KZrS₂ (No. 166) (after r2SCAN structural relaxation) was studied in r2SCAN+SOC + Boltzmann transport with a constant relaxation time (remark: the same calculation in r2SCAN missed its lab check on Hall coefficients for a constant mean free path; the lattice has imaginary phonons at 295 K in one or more functionals; so anisotropic that a polycrystal's value can lie far from the mean), where its normal Hall coefficient at 295 K (low field along a, negative for n-type conduction) equals -4.20 ×10⁻¹⁰ m³/C, its ordinary weak-field Hall coefficient at 295 K with the field along the c axis (negative for electron-like carriers) equals -2.94 ×10⁻¹⁰ m³/C and its ordinary Hall coefficient R0 in the weak-field limit at 295 K, averaged over directions (negative for electron-like carriers) equals -3.78 ×10⁻¹⁰ m³/C.
Within r2SCAN+rVV10, a stack of WS2, MoS2 and WS2 (bottom to top) in AbA BaB AbA stacking (sites lettered from the bottom, anions in capitals, strained to a common lattice) (remark: not checked against measurements) is found to have a Γ-point valence band edge referenced to the upper vacuum level of -5.504 eV, a VBM weight on layer 1 from the bottom of 25 %, a VBM weight on layer 2 from the bottom of 50 %, a VBM weight on layer 3 from the bottom of 25 %, a K-valley conduction band edge Ec relative to the vacuum level on the upper side of -4.363 eV and a CBM weight on layer 1 from the bottom of 0.00 %.
Within ωB97M-V//ωB97X-D3(BJ), gaseous TeO2Cl2 (name: dichlorodioxotellurium) is found to have a contribution of oxygen 2p atomic orbitals to the molecular orbital holding the excess electron in the relaxed anion of 48 %, a contribution of chlorine 3p atomic orbitals to the molecular orbital holding the excess electron in the relaxed anion of 29 %, a contribution of tellurium 5s atomic orbitals to the molecular orbital holding the excess electron in the relaxed anion of 10 %, a contribution of tellurium 5p atomic orbitals to the molecular orbital holding the excess electron in the relaxed anion of 9 % and an excess-electron orbital RMS radius (optimised anion) of 2.1 angstrom.
Within DFT-r2SCAN, one impact of a neutral 8 eV He atom on bare W(100) (incident along the normal, on a line that passes 0.90 Å from W at the top and 1.31 Å from W 1.5 Å below the top, slab at 0 K, at the moment of the greatest force on the projectile) (remark: not checked against measurements; one trajectory, not a mean) is found to have an E_pot − E_pot(slab at rest, projectile at ∞) of 5.79 eV.